Al2O3 [Pbcn] / r²SCAN / mass density: 4.07 g/cm3 / E_hull (compound itself excluded from the hull): 101 meV/atom / crystal binding energy relative to isolated atoms: 6.35 eV/atom; vs observed: Al2O3 (phase not stated): density = 3.97 g/cm³ (fibre), cohesive energy = 3076 kJ/mol (298 K, standard enthalpy of atomisation)
As3 Bi4 S1 [No. 6] / r2SCAN+rVV10 / magnetization M: 0.00 Bohr magnetons per atom